First-principles data

Q: What does r²SCAN give for AgNb3O8 (C2/c)?
A: The B0 is 124 GPa.

Q: What does r²SCAN give for Ga2Mn5N (Cmmm)?
A: The B0 is 99 GPa.

Q: What does r²SCAN give for HfMn6Sn6 (P6/mmm)?
A: The B0 is 66 GPa.

Q: What does r²SCAN+rVV10 give for B2CsInN2 (P-6m2)?
A: The B0 is 46 GPa.

Q: What does r²SCAN give for Ba2FeO6Ti (I4/mmm)?
A: The B0 is 139 GPa.

Q: What does r²SCAN+rVV10 give for RbBa2BiO (P4/mmm)?
A: The B0 is 38 GPa.

Task: estimate the r²SCAN+rVV10 result for Gd3NSe3 (Pnma).
Answer: B0 66 GPa

Q: What does r²SCAN give for CaPRh2 (Cmcm)?
A: The B0 is 139 GPa.

Task: estimate the r²SCAN+rVV10 result for Al2BiF3O3 (P31m).
Answer: B0 80 GPa

Task: estimate the r²SCAN result for CaSb2Th (R-3m).
Answer: B0 52 GPa

Task: estimate the r²SCAN result for iron palladium (P4/mmm).
Answer: B0 173 GPa

Q: What does r²SCAN+rVV10 give for K6OS2 (P-62m)?
A: The B0 is 27 GPa.

Q: What does r²SCAN give for AlBaGaMg2N4 (P2/m)?
A: The B0 is 132 GPa.

Task: estimate the r²SCAN result for Co21Cu6Al25Ge2 (Cmmm).
Answer: B0 170 GPa

Q: What does r²SCAN+rVV10 give for BiSn2Te4 (R-3m)?
A: The B0 is 34 GPa.

Q: What does r²SCAN give for LiNiN (Pmc21)?
A: The B0 is 66 GPa.

Q: What does r²SCAN give for Bi2Mg6O9 (P-1)?
A: The B0 is 92 GPa.

Q: What does GGA-PBEsol give for AuCs2In4Tl2 (I4/mmm)?
A: The B0 is 17 GPa.

Q: What does r²SCAN give for AlPt2 (Pnma)?
A: The B0 is 224 GPa.

Task: estimate the r²SCAN result for BeCu8Lu7Pt16 (I4/mmm).
Answer: B0 176 GPa

Task: estimate the r²SCAN result for Fe2Ir3 (R-3m).
Answer: B0 275 GPa

Q: What does r²SCAN give for NiAs-type BiRh?
A: The B0 is 128 GPa.

Q: What does r²SCAN give for Al2CoLi (Fm-3m)?
A: The B0 is 113 GPa.

Q: What does r²SCAN give for Li6Ca2PbO6 (R-3)?
A: The B0 is 94 GPa.

Q: What does r²SCAN give for FePd2 (P-3m1)?
A: The B0 is 176 GPa.

Task: estimate the r²SCAN result for C2Sc3Ti (R-3m).
Answer: B0 99 GPa

Q: What does r²SCAN+rVV10 give for Ag4Co3ReTe16 (P-1)?
A: The B0 is 63 GPa.

Task: estimate the r²SCAN result for BiInO6Sr2 (P2_1/c).
Answer: B0 134 GPa

Q: What does r²SCAN give for Au2RuV4 (I4/mmm)?
A: The B0 is 185 GPa.

Q: What does r²SCAN give for B6Nb2Ti (R-3m)?
A: The B0 is 270 GPa.

Task: estimate the r²SCAN result for Cr3O5Rb (C2/m).
Answer: B0 124 GPa

Task: estimate the r²SCAN result for Hf3Si (P4_2/n).
Answer: B0 134 GPa